Calculated properties

Crystal & Symmetry & Functional & Result \\
\hline
Cs$_2$Ba$_3$I$_8$ & C2 & r2SCAN+rVV10 & formation energy -1.96 eV per atom \\
LaVOSe$_2$ & C2/m & r2SCAN+rVV10 & largest atomic moment 1.85 μB; magnetisation 0.00 T; lead of parallel spins over the best other order -63 meV per magnetic atom \\